{"formula": "non-crystalline Y2O3", "case": "reaction Y-O + NH3 → Y-NH2 + H-O of one molecule with one Y-O bond, at one 2.33 Å bond picked for a low product, with the attacked Y bonded to 7 O, and the leaving O to 4 Y at angles of 103°, 132° and 139° to the bond", "xc": "r²SCAN on r²SCAN+rVV10 geometries", "remark": "barely checked against measurements; a learned potential made the glass; other bonds change too; probably about 0.2 eV too low, to judge by coupled cluster on molecules; the search is unsure in glasses with a metal", "activation energy relative to the molecule's lowest-energy state next to the bond [eV]": 0.29}
{"formula": "niobium cluster (n = 2) on a bare TaC(100) substrate", "case": "lowest form found, unreacted with the surface", "xc": "RPBE", "remark": "the same calculation in r2SCAN+rVV10 missed its lab check", "energy gain per atom on clustering of isolated adatoms (positive if clustering is favorable) [eV]": 0.99, "binding energy of one atom to the rest of the adsorbed cluster, relative to an isolated adatom (positive if bound) [eV]": 1.99, "formation energy per metal atom (reference: bulk metal) [eV]": 1.43, "average binding energy per atom of the supported cluster, free-atom reference (positive = bound) [eV]": 4.96}
{"formula": "baddeleyite (zirconia)", "case": "Cl_O–Ca_Zr complex, charge 0, spin 1/2, on the O site with 3 Zr at a mean 2.09 Å, about C1 symmetry, nucleus: Zr with 7 O at 2.06 to 2.24 Å, 2.22 Å from the atom with the most spin", "xc": "HSE06", "remark": "this charge is never the stable one; the isotropic part is numerically unsure by about 3 MHz; the isotropic part lacks core polarization", "A(⁹¹Zr) principal value (smallest in magnitude) [MHz]": 7.10, "A(⁹¹Zr) principal value (middle in magnitude) [MHz]": 9.40, "zirconium-91 principal hyperfine coupling (largest in magnitude) [MHz]": 9.59}
{"formula": "amorphous Ga2O3 (a-Ga2O3)", "case": "O atom (bonded to 3 Ga; 3.40 Å from the defect) at an O vacancy (charge +2; the missing O was bonded to 3 Ga; nearest metals Ga at 1.7 Å, Ga at 2.1 Å, Ga at 2.8 Å, Ga at 3.1 Å and Ga at 3.6 Å)", "xc": "r²SCAN", "remark": "not checked against measurements; a learned potential made the glass; includes a lasting rearrangement of the glass; without the cell's charged background, about 0.2 eV higher per unit of positive charge; with the core hole its sign may differ", "O 1s BE shift (initial state only) vs. mean O BE of the defect-free film [eV]": 0.27, "defect-induced initial-state shift in the O 1s binding energy of the same atom [eV]": 0.64}
{"formula": "wurtzite aluminum nitride", "sg": "P6_3mc, hexagonal", "case": "W_Al center, charge +2, 1 unpaired electron, no free-carrier scattering, 1e20 defects/cm³", "xc": "PBEsol (partly with r²SCAN force constants) + T-matrix and Boltzmann transport", "remark": "the same calculation in r2SCAN missed its lab check on dopants that give free carriers; leaves out scattering by the defect's spin or reorientation; from a small supercell, whose images affect the defect strongly; the force constants are rough; sensitive to a small gap between the defect's levels", "average phonon-defect relaxation rate 1/τ at 2 THz, mass mismatch only [ns⁻¹]": 9.1, "average phonon-defect relaxation rate 1/τ at 3 THz, mass mismatch only [ns⁻¹]": 190, "average phonon-defect relaxation rate 1/τ at 4 THz, mass mismatch only [ns⁻¹]": 420, "average phonon-defect relaxation rate 1/τ at 6 THz, mass mismatch only [ns⁻¹]": 72, "average phonon-defect relaxation rate 1/τ at 8 THz, mass mismatch only [ns⁻¹]": 65, "average phonon-defect relaxation rate 1/τ at 12 THz, mass mismatch only [ns⁻¹]": 72}
{"formula": "bare Ru(0001)", "case": "band of the skeletal bend at W bonded to five F and three Ru (mixed with the Ru-F stretch of F bonded to Ru and W; the higher in wavenumber of 2 such; one mode per cell) at the reacting site after the step WF6 → WF5* + F*, 1.0 nm² cell", "xc": "r²SCAN+rVV10", "remark": "such values missed their lab check in r2SCAN+rVV10; the product may have lower forms", "wave number (harmonic) [cm-1]": 359}
{"formula": "Cu", "sg": "Fm-3m", "case": "ordered alloy with Zn on 1 of 16 Cu sites, neutral Cu15Zn cell of symmetry Im-3m, in tension along [110], other stresses relaxed", "xc": "r²SCAN", "bond length d of the most stretched Cu–Cu pair at a tensile strain of 0% [Å]": 2.525, "bond length d of the most stretched Cu–Cu pair at a tensile strain of 1% [Å]": 2.551, "bond length d of the most stretched Cu–Cu pair at a tensile strain of 2.5% [Å]": 2.590, "bond length d of the most stretched Cu–Cu pair at a tensile strain of 5% [Å]": 2.656, "bond length d of the most stretched Cu–Cu pair at a tensile strain of 6.2% [Å]": 2.690, "bond length d of the most stretched Cu–Cu pair at a tensile strain of 7.5% [Å]": 2.725}
{"formula": "CuAl", "sg": "C2/m", "case": "Cl at a vacancy of Al near Al on Cu's site, replacing one 2a Cu atom, cell with β = 125°", "xc": "RPBE + defect scattering theory", "remark": "not checked against measurements", "direction-averaged residual resistivity per atomic percent in the dilute limit [μΩ cm per at.%]": 16.8}
{"formula": "amorphous indium zinc oxide with an atomic In:Zn ratio of 1:5", "case": "Zn atom (bonded to 4 O; 3.08 Å from the defect) at interstitial H (charge -1; as H on metal; nearest metals Zn at 1.7 Å, Zn at 1.7 Å, Zn at 1.9 Å, Zn at 3.1 Å and Zn at 3.2 Å)", "xc": "LAK on r²SCAN geometries", "remark": "such values missed their lab check; a learned potential made the glass; usually not the lowest form at this charge; the sign means little, as η is near 1", "⁶⁷Zn quadrupolar coupling constant C_Q [MHz]": 13.9}
{"formula": "monoclinic hafnium oxide", "case": "Zr_Hf–La_Hf complex, charge +1, spin 1, about C1 symmetry, nucleus: O with 2 Hf at 2.05 to 2.11 Å, 1 O at 2.10 Å and 1 La at 2.34 Å, 3.36 Å from the atom with the most spin", "xc": "r²SCAN on HSE06 geometries", "¹⁷O quadrupole coupling constant [MHz]": -7.37, "local spin population from Voronoi analysis [electrons]": 0.462}
{"formula": "β-Si3N4(0001) (NH2: 6.0 nm⁻², NH: 6.0 nm⁻²)", "case": "etch step (*N)2(*NH)Hf(NH2) + HCl(g) → (*N)2(*NH)HfCl + NH3(g) (HCl replacing NH2; Hf in place of the reacting Si atom; the site also has a dative bond to *NH), 1.50 nm² cell", "xc": "HSE06-D3(BJ)//r²SCAN+rVV10", "remark": "r2SCAN+rVV10 missed its lab check on barriers; a barrierless path may exist; a higher saddle may lie on the way; the saddle covers only a later part of the step; the saddle may be that of another motion", "barrier height above the first point on the reaction path [eV]": 0.34, "transition-state energy relative to the separated reactants [eV]": -1.59, "overall reaction barrier, taken as the greatest climb from any state to a later one on the energy profile including desorption [eV]": 0.45}
{"formula": "low-density a-InGaZnO4 (ρ = 5.24 g/cm³)", "case": "O atom (bonded to 2 Ga and 1 Zn; 3.05 Å from the defect) at an O vacancy (charge 0; the missing O was bonded to 2 Ga and 1 Zn; nearest metals Ga at 1.3 Å, Ga at 1.5 Å, Zn at 3.1 Å, Ga at 3.9 Å and In at 3.9 Å)", "xc": "r²SCAN", "remark": "such values missed their lab check; a learned potential made the glass", "C_Q(¹⁷O) [MHz]": 5.25, "ηQ": 0.49}
{"formula": "bixbyite indium oxide", "sg": "Ia-3, cubic", "case": "H_i–N_O complex, net spin 0 μB at charge +2 and 1 μB at charge +1, in a metastable form at charge +2", "xc": "r²SCAN", "remark": "one charge is never the lowest (negative U); one vibration describes it poorly; from an extrapolated curve; such values missed their lab check", "Huang–Rhys factor S for relaxation in charge state +2 from the geometry of charge state +1": 23, "Huang–Rhys factor S for relaxation in charge state +1 from the geometry of charge state +2": 79}
{"formula": "CN* → C* + N* on Rh(100)", "xc": "RPBE//rev-vdW-DF2", "remark": "not checked against measurements", "reaction energy at infinite separation of the adsorbed species [eV]": -0.42}
{"formula": "hydroxylated α-Al2O3(0001), with 5.1 terminal OH and 5.1 bridging OH per nm²", "case": "surface Al atom (bonded to 4 O, and to O of the adsorbate; 1.6 Å below the adsorbate-free surface's top heavy atom) beside intact adsorbed acetic acid, coverage 0.73 per nm²", "xc": "HSE06 ΔSCF on r²SCAN+rVV10 geometries", "remark": "its calibration, in a metal, may not carry over; a bond of the surface opens", "Al 2p3/2 core ionization energy (relative to the vacuum level of the surface with no adsorbate, calibrated using one experimental peak) [eV]": 80.53}
{"formula": "cubic silver", "sg": "Fm-3m, cubic", "case": "Rh_Ag center", "xc": "PBEsol on r²SCAN geometries", "remark": "not checked against measurements", "solution energy of Rh relative to bulk Rh [eV]": 0.60}